Computed values

| Compound | Case | Method | Remark | log10 of the net turnover frequency in s⁻¹ at 150 °C, neglecting competing reactions | log10 of the net turnover frequency in s⁻¹ at 250 °C, neglecting competing reactions | log10 of the net turnover frequency in s⁻¹ at 350 °C, neglecting competing reactions | log10 of the net turnover frequency in s⁻¹ at 450 °C, neglecting competing reactions |
|---|---|---|---|---|---|---|---|
| amorphous SiO2 surface with an OH density of 4.1 nm⁻² | reaction O-H* + SiMe2(nBu)(NMe2) → O-SiMe2(nBu)* + HNMe2 (SiMe2(nBu)(NMe2) = butyl(dimethylamino)dimethylsilane), cell footprint 1.45 nm², gas pressure set to 10 Pa | transition-state theory on rev-vdW-DF2//r²SCAN+rVV10 | this method missed its lab check on sticking probabilities; one patch of a glass that a learned potential made; the slab has a lower form; with estimated vibrations | 1.2 | 0.3 | -0.4 | -0.8 |